SiGe5N8 (space group I-4) by LDA -> energy of mixing from Si3N4 and Ge3N4 in the I-43d structure 1.336 meV/atom